DFT results

- Ta3Zn2N (tantalum zinc nitride) (P4_132, cubic): r2SCAN magnetic moment 0.0 μB/atom
- MgHg2Se3 (magnesium mercury selenide) (Cc, monoclinic): HSE06 magnetic moment 0.0 μB/atom